Computed values

Q: What does GGA-PBEsol give for orthorhombic MgGaAlO4 [No. 74]?
A: The formation energy per atom is -2.66 eV atom⁻¹.

Q: What does GFN1-xTB (tight binding) give for rhombohedral In6AlP5As2 [No. 160]?
A: The cell volume per atom is 25.9 Å^3/atom.

Q: What does GGA-PBE give for tetragonal TaWC2 [No. 123] (+2.4% (001) biaxial strain, out-of-plane dimension fixed)?
A: The density of states within about 0.2 eV of the Fermi energy is 0.413 states/eV per atom, the average Fermi velocity is 8.242 10⁵ m/s and the average of the two in-plane principal stresses (tension taken as positive) is 18.88 GPa.

Task: estimate the PET-OMAD-S (machine-learned potential) result for rhombohedral Al7P2As5 [No. 160].
Answer: G_VRH 37.60 GPa, E_Hill 95.99 GPa, single-crystal elastic constant C11 129.8 GPa, single-crystal elastic constant C12 46.63 GPa, single-crystal elastic constant C13 38.21 GPa and single-crystal elastic constant C33 138.3 GPa

Q: What does WC give for rhombohedral ordered Mg0.5Zn0.5SnO3 [No. 146] (+3.6% biaxial strain parallel to (0001))?
A: The computed energy band gap is 1.50 eV.

Task: estimate the SCAN result for trigonal ZrTi2N3 [No. 164].
Answer: density of states within about 0.2 eV of the Fermi energy 0.358 states/eV per atom

Task: estimate the PET-MAD-S 1.6 (machine-learned potential) result for trigonal Ga2InSb3 [No. 156].
Answer: lowest zone-centre optic mode frequency (negative when imaginary) 36.77 cm-1

Task: estimate the PET-OMat-S (machine-learned potential) result for monoclinic Nb3WO8 [No. 12] (-2.25% biaxial strain parallel to (001)).
Answer: energy relative to the unstrained structure 8.266 meV atom⁻¹ and average of the two in-plane principal stresses (tension taken as positive) -4.754 GPa

Task: estimate the PET-OMat-S (machine-learned potential) result for orthorhombic CoPt2Ni [No. 65] (+2% biaxial strain parallel to (010)).
Answer: energy relative to the unstrained structure 8.665 meV atom⁻¹ and average of the two in-plane principal stresses (tension taken as positive) 4.926 GPa

Task: estimate the PET-MAD-S 1.6 (machine-learned potential) result for cubic NaSn3 [No. 221].
Answer: cell volume per atom 26.1 Å^3/atom

Task: estimate the PBE+D3(BJ) result for tetragonal PbOS [No. 129] (constrained to the MoOS lattice).
Answer: average nearest-neighbor distance 2.379 Å and average distance from the Pb site to its 4 nearest neighbors 2.241 Å

Q: What does HSE03 give for a freestanding sheet of LaScGeI2 (constrained to the LaYGeI2 lattice)?
A: The computed energy band gap is 0.70 eV.

Task: estimate the GGA-PBE result for NaSrP [P-62m].
Answer: cell volume per atom 25.7 Å^3/atom

Q: What does GGA-PBE give for dhcp Pd (+3% biaxial strain parallel to (0001))?
A: The lowest zone-centre optic mode frequency (negative when imaginary) is 59.28 cm-1.

Measurements on BP (zincblende, F-43m) find an electron mass of 0.67 m_e (300 K).
Q: What does GGA-PBE give for rhombohedral BP [No. 166]?
A: The electron effective mass is 0.35 m0.

Q: What does GGA-PBE give for trigonal Co3Pd [No. 164]?
A: The density of states within about 0.4 eV of the Fermi energy is 1.024 states/eV per atom, the spin polarization near E_F is -59.16 % and the largest on-site spin moment is 1.973 μB.

Q: What does PET-MAD-S 1.6 (machine-learned potential) give for orthorhombic HfMoCo2Si2 [No. 26] (+1.5% (001) biaxial strain, out-of-plane dimension fixed)?
A: The energy relative to the unstrained structure is 8.406 meV atom⁻¹ and the average of the two in-plane principal stresses (tension taken as positive) is 6.610 GPa.

Q: What does GGA-PBE give for trigonal Zr4Mo2BN [No. 164]?
A: The cell length a is 3.248 Å, the c is 14.43 Å, the volumetric mass density is 7.323 g/cm^3 and the average nearest-neighbor distance is 2.479 Å.

Task: estimate the GGA-PBE result for orthorhombic YScIn2N4 [No. 25] (under uniaxial strain of +1.6% in the [100] direction).
Answer: cell length a 3.404 Å, cell parameter along the b axis 4.714 Å, c 6.572 Å, volumetric mass density 6.606 g/cm^3, average nearest-neighbor distance 2.331 Å and shortest Sc–neighbor distance in the first coordination shell 2.272 Å

Task: estimate the LDA+U result for B2AsPO8 [I-4].
Answer: computed energy band gap 4.77 eV

Task: estimate the GGA-PBE result for orthorhombic ordered Zr0.5Ti0.5H [No. 47] (-1% biaxial strain parallel to (010)).
Answer: cell length a 3.038 Å, cell parameter along the b axis 3.176 Å, c 4.751 Å, volumetric mass density 5.111 g/cm^3, average nearest-neighbor distance 1.919 Å and shortest Ti–neighbor distance in the first coordination shell 1.881 Å

Task: estimate the SevenNet-0 (machine-learned potential) result for monoclinic In2GeSiO7 [No. 8] (remark: without LO-TO splitting).
Answer: highest optical phonon frequency at Γ 1033 cm-1

Task: estimate the PBE+D3(BJ) result for In2PI [R3m] (at 1 GPa).
Answer: change in cell volume -4.187 %

Task: estimate the PW91 result for B2 IrAl [No. 221].
Answer: average Fermi velocity 4.707 10⁵ m/s

Q: What does GGA-PBE give for Li2TaNbO6 [R3]?
A: The computed E_g (direct) is 3.551 eV.

Q: What does GGA-PBE give for YTiAl2O6 [I-42m]?
A: The volumetric mass density is 4.833 g/cm^3, the average nearest-neighbor distance is 1.952 Å, the cell length a is 5.168 Å, the c is 7.378 Å and the average distance from the Ti site to its 4 nearest neighbors is 2.132 Å.

Task: estimate the HSE06@PBE result for defect chalcopyrite ZnGa2S4 (+2% (001) biaxial strain, out-of-plane dimension fixed).
Answer: computed energy band gap 3.27 eV

Q: What does LDA give for tetragonal BaCaVO4 [No. 107]?
A: The density of states within about 0.2 eV of the Fermi energy is 0.392 states/eV per atom, the spin polarization near E_F is 71.50 % and the largest on-site spin moment is 0.575 μB.

Q: What does HSE06@PBE give for BaPbZr2O6 [Pmm2]?
A: The computed energy band gap is 4.91 eV.

Q: What does rev-vdW-DF2 give for MgSn3O4 [Cm]?
A: The computed energy band gap is 1.26 eV.

Q: What does GGA-PBE give for tetragonal MnFeAs [No. 129] (under uniaxial strain of +3% in the [110] direction)?
A: The computed energy band gap is 0.00 eV.

Task: estimate the SevenNet-0 (machine-learned potential) result for Na3AuO [Pm-3m].
Answer: K_0 33 GPa